* Ca2LaNbO6 (R3), under biaxial strain of +2% in the (0001) plane: r2SCANh calculated smallest direct gap 5.102 eV